First-principles data

- amorphous InGaZnO4 of low density (4.75 g/cm³), In atom (neighbours O at 2.09, 2.11, 2.14, 2.14 and 2.29 Å; nearest metal Ga at 3.08 Å; 3.02 Å from the defect) at an O vacancy (charge +1; the missing O was bonded to 1 Ga and 2 Zn; nearest metals Ga at 1.8 Å, Zn at 2.6 Å, Zn at 2.8 Å, In at 3.0 Å and Ga at 3.7 Å): DFT-r2SCAN (remark: not checked against measurements; a learned potential made the glass; this method's Ga and In couplings were 30 to 70% too small in two measured radicals; the isotropic part lacks core polarization; this form is never the stable one in HSE06) isotropic ¹¹⁵In hyperfine coupling -22.1 MHz, principal ¹¹⁵In hyperfine value (smallest in size) -19.7 MHz, principal ¹¹⁵In hyperfine value (middle in size) -22.5 MHz, principal ¹¹⁵In hyperfine value (largest in size) -24.0 MHz